Calculated properties

Fe3TiSi2 [P-3m1, trigonal] / r2SCAN / mean Ti Bader volume 8.3 Å3 / mean Fe Bader volume 11.5 Å3 / mean Si Bader volume 11.2 Å3
InHgCsBr4 [C2/m, monoclinic] / r2SCAN+rVV10 / mean Cs Bader volume 40.0 Å3 / mean Hg Bader volume 44.3 Å3 / mean In Bader volume 19.1 Å3 / mean Br Bader volume 40.5 Å3
La2Mg2Zn15 [R-3m] / r2SCAN / mean La Bader volume 23.0 Å3 / mean Mg Bader volume 6.2 Å3 / mean Zn Bader volume 17.5 Å3
Cs2CeBi2Se6 [C2/m] / r2SCAN+rVV10 / mean Cs Bader volume 39.0 Å3 / mean Ce Bader volume 19.7 Å3 / mean Bi Bader volume 23.8 Å3 / mean Se Bader volume 37.9 Å3
AuPdBa2Sb2 [P-6m2, hexagonal] / r2SCAN+rVV10 / mean Ba Bader volume 27.8 Å3 / mean Pd Bader volume 27.1 Å3 / mean Au Bader volume 30.2 Å3 / mean Sb Bader volume 34.2 Å3
Ga2Ir2BaB [P4/mmm, tetragonal] / r2SCAN / mean Ba Bader volume 24.9 Å3 / mean Ir Bader volume 20.4 Å3 / mean Ga Bader volume 17.9 Å3 / mean B Bader volume 8.2 Å3
AlCrTiC [P-3m1, trigonal] / r2SCAN / mean Ti Bader volume 9.8 Å3 / mean Cr Bader volume 11.7 Å3 / mean Al Bader volume 17.5 Å3 / mean C Bader volume 11.1 Å3
Zn6Au5Pd [Cmmm, orthorhombic] / r2SCAN / mean Pd Bader volume 17.1 Å3 / mean Au Bader volume 19.8 Å3 / mean Zn Bader volume 11.3 Å3
Ba4GeI3 [P2/c, monoclinic] / r2SCAN+rVV10 / mean Ba Bader volume 31.9 Å3 / mean Ge Bader volume 52.8 Å3 / mean I Bader volume 53.6 Å3
Au3Pt2Mg4 [C2/m, monoclinic] / r2SCAN / mean Mg Bader volume 5.4 Å3 / mean Pt Bader volume 26.4 Å3 / mean Au Bader volume 24.8 Å3
V6BaCs4O18 [R3c, rhombohedral] / r2SCAN / mean Cs Bader volume 35.2 Å3 / mean Ba Bader volume 24.7 Å3 / mean V Bader volume 7.8 Å3 / mean O Bader volume 18.6 Å3
InAg2Ba [R-3m, rhombohedral] / r2SCAN / mean Ba Bader volume 31.2 Å3 / mean Ag Bader volume 27.0 Å3 / mean In Bader volume 30.4 Å3
Pt4RhNb [Cmmm, orthorhombic] / r2SCAN / mean Nb Bader volume 11.3 Å3 / mean Rh Bader volume 14.2 Å3 / mean Pt Bader volume 16.5 Å3
Mn2WV3 [P4/mmm, tetragonal] / r2SCAN / mean V Bader volume 11.2 Å3 / mean W Bader volume 19.0 Å3 / mean Mn Bader volume 14.9 Å3
Sr3Ni2In3 [C2/m] / r2SCAN / mean Sr Bader volume 21.4 Å3 / mean Ni Bader volume 20.7 Å3 / mean In Bader volume 37.3 Å3
O2PbF5 [P-1, triclinic] / r2SCAN+rVV10 / mean Pb Bader volume 12.9 Å3 / mean O Bader volume 11.7 Å3 / mean F Bader volume 15.6 Å3
IrFe3 [Immm, orthorhombic] / r2SCAN / mean Fe Bader volume 10.8 Å3 / mean Ir Bader volume 18.2 Å3
BaSr2GeI8 [P2/m] / r2SCAN+rVV10 / mean Ba Bader volume 29.7 Å3 / mean Sr Bader volume 20.8 Å3 / mean Ge Bader volume 19.7 Å3 / mean I Bader volume 54.7 Å3
FeCo2F6 [P42/mnm, tetragonal] / r2SCAN+U / mean Co Bader volume 9.3 Å3 / mean Fe Bader volume 9.7 Å3 / mean F Bader volume 13.1 Å3
BiGaSc4O [Cmcm, orthorhombic] / r2SCAN / mean Sc Bader volume 12.7 Å3 / mean Ga Bader volume 35.6 Å3 / mean Bi Bader volume 39.9 Å3 / mean O Bader volume 12.4 Å3
LiSb4F13 [I-4, tetragonal] / r2SCAN / mean Li Bader volume 4.1 Å3 / mean Sb Bader volume 17.2 Å3 / mean F Bader volume 14.7 Å3
TlYSe2O8 [P-3m1, trigonal] / r2SCAN / mean Tl Bader volume 30.4 Å3 / mean Y Bader volume 12.6 Å3 / mean Se Bader volume 8.4 Å3 / mean O Bader volume 18.2 Å3
AlZn4Ag3Ba2 [P-4m2, tetragonal] / r2SCAN / mean Ba Bader volume 27.1 Å3 / mean Ag Bader volume 25.3 Å3 / mean Zn Bader volume 20.5 Å3 / mean Al Bader volume 19.2 Å3
ScPd4 [Imma] / r2SCAN / mean Sc Bader volume 10.1 Å3 / mean Pd Bader volume 17.2 Å3